Crystal & System & Method & Remark & Interatomic distance between bonded Ti and H atoms [Å] & Shortest Ti–Si bond length [Å] & Maximum Ti–Si bond length [Å] & Surface–adsorbate Ti–C bond length [Å] \\
\hline
bare (001) surface of C54-TiSi₂ & surface Ti atom (bonded to H and 8 Si, and to C of the adsorbate; level with the adsorbate-free surface's top heavy atom; one of 2 alike) beside intact adsorbed GaEt3, adsorption density 0.64 nm⁻² & r2SCAN+rVV10 & the thin slab distorts; the surface is metastable, as it has a lower form; at best metastable, as a reacted form is lower & 2.18 & 2.55 & 2.85 & 2.76 \\